Computed values

| compound | symmetry | case | functional | remark | highest phonon wavenumber at q = 0 (without LO–TO splitting) [1/cm] |
|---|---|---|---|---|---|
| monoclinic GaIn₂Cd₃P₃Se₃ | No. 8 | +1.6% biaxial strain in the (010) plane, other dimensions held | PET-OMat-S (machine-learned potential) | without LO-TO splitting | 310 |
| orthorhombic HfSr₂Te₄ | No. 55 | - | PET-OMat-S (machine-learned potential) | without LO-TO splitting | 157 |
| monoclinic MnAsS₄ | No. 12 | - | rVV10 | without LO-TO splitting | 343 |
| FeCo2PdN | P4/mmm | +1.12% shear strain between [110] and [001] | MACE-MPA-0 (machine-learned potential) | without LO-TO splitting | 421 |
| trigonal Ti₂HfS₆ | No. 162 | -0.5% biaxial strain in the (0001) plane | rVV10 | without LO-TO splitting | 334 |
| Rh2Ni2Mg3In | Fmmm | - | DFT-PBEsol | without LO-TO splitting | 344 |
| chalcopyrite SnCdSb₂ | - | -1.2% biaxial strain in the (100) plane | DFT-PBEsol | without LO-TO splitting | 180 |
| trigonal GaB₃As₃Sb | No. 156 | - | SevenNet-0+D3(BJ) (machine-learned potential) | without LO-TO splitting | 641 |
| Ge4AsP3 | I4mm | - | DFT-HSE06 | without LO-TO splitting | 337 |
| tetragonal Al₄FeTi₃ | No. 123 | - | DFT-r2SCAN | without LO-TO splitting | 372 |
| monoclinic C₅Si₃ | No. 6 | - | DFT-r2SCAN | without LO-TO splitting | 984 |
| CsK2Rb2F5 | C2/m | -3% uniaxial strain along [001] | DFT-PBEsol | without LO-TO splitting | 243 |